Calculated properties

formula & system & functional & remark & d$_{min}$(Ir_ads-Ir_surf) [Å] & shortest C–Ir bond length between adsorbate and surface [Å] & maximum C–C bond distance in the adsorbate [Å] & longest Ir–C bond in the adsorbed species [Å] & longest C–O bond in the adsorbed species [Å] \\
\hline
IrCp(CO)2 adsorbed on Ir(211) precovered with 7.7 CO per nm² & 1.82 nm² cell & rev-vdW-DF2 & an adsorbate's ring lies on the surface, and has nearly left its metal; an adsorbed state may be short-lived & 2.61 & 2.05 & 1.51 & 2.32 & 1.18 \\